r2SCAN+rVV10 gives GeP2S6 (R3) a mean force-constant self-term for Ge of 132 N/m, a mean force-constant self-term for P of 362 N/m and a mean force-constant self-term for S of 152 N/m.